According to DFT-PBEsol, a neutral O vacancy (4-fold site) in NbZrO4 (P-4m2) (under -2.4% of biaxial strain in the (001) plane, 24-atom cell) (remark: doubtful) has an average DOS within approximately ±0.4 eV of the Fermi level of 0.354 states/eV per atom.
According to PET-MAD-S 1.6 (machine-learned potential), the (11-20) PbSnSSe surface (R3m) (d_slab = 4.2 Å) has a surface energy per unit area of 0.16 J/m2.
At the DFT-PBE level, the (100) ordered Hf₀.₅Zr₀.₅O₂ surface (I-4m2) (d_slab = 6.0 Å) shows a mean distance to the closest neighbouring atom of 1.995 Å, an extent of the slab's atomic coordinates along the surface normal of 4.873 Å and a shortest interatomic distance of 1.916 Å.
At the DFT-PBE level, TaTiO4 (Cmmm) shows an average DOS within approximately ±0.2 eV of the Fermi level of 0.528 states/eV per atom, a spin polarization near the Fermi level of 56.79 % and a largest local magnetic moment (spin contribution) of 0.496 μB.